Computed values

At the MACE-MPA-0 (machine-learned potential) level, Sn substituting for Ga in GaAl3O6 [R3] (1 in 4) shows a substitutional energy of 2.26 eV.

At the GGA-PBE level, Pb substituting for Li (site 1 of 2) in Li2NbBiO6 [R3] (1 in 14) (remark: doubtful: it includes the strain energy of another functional's geometry) shows a substitutional energy of 0.88 eV.

At the SevenNet-l3i5 (machine-learned potential) level, Ti substituting for Zr in Hf2ZrC3 [P-3m1] (1 in 4) shows a substitutional energy of 0.27 eV.

At the GGA-PBE level, Sb(Te) (site 4 of 5) in W₂Mo₂Te₅SSe₂ [Cm, no. 8] (substitution level 1/10) (remark: doubtful: it includes the strain energy of another functional's geometry) shows a substitutional energy of 1.14 eV.